Calculated properties

Formula & Symmetry & System & Theory & Remark & Result \\
\hline
Cs2SiI6 & Fm-3m & - & DFT (r2SCAN) & - & computed VBM–CBM gap 0.50 eV \\
antiperovskite Ba$_{3}$SnO & - & face: (0 0 1) & r2SCAN+rVV10 & - & surface energy of the most stable (001) termination 0.69 J m⁻² \\
orthorhombic AgAsO$_{3}$ & Pnn2, no. 34 & element: Ag, temperature: 600, vacancies: 0 & PET-MAD corrected by r2SCAN, by classical dynamics & from simulated cells that differ widely & log₁₀ D*_Ag (600 K, perfect crystal, value or upper limit) -6.92 log₁₀ of cm²/s; log10 partial ionic conductivity of silver at 600 K with no defects introduced (DFT-corrected force-field MD, value or upper bound) -1.81 S/cm; activation energy for Ag diffusion in the perfect crystal from MD with a DFT-corrected potential 0.54 eV \\
tetragonal Mg$_{3}$Ag$_{5}$ & P-4m2, no. 115 & NM calculation & DFT (r2SCAN) & - & theoretical density 7.14 g/cm3; crystal binding energy relative to isolated atoms 2.59 eV atom⁻¹; density of states at the Fermi level 0.299 per eV per atom \\